Measurements on AlSb (F-43m) find a smallest direct gap of 2.39 eV (zincblende, 0 K). We ran r2SCAN+D3(BJ) on aluminum antimonide (F-43m, #216) and found that its calculated direct gap E_g,dir is 2.125 eV.

We ran GGA-PBE on Bi3In5 (I4/mcm, #140) and found that its density of states within about 0.4 eV of the Fermi energy is 0.531 states/eV per atom.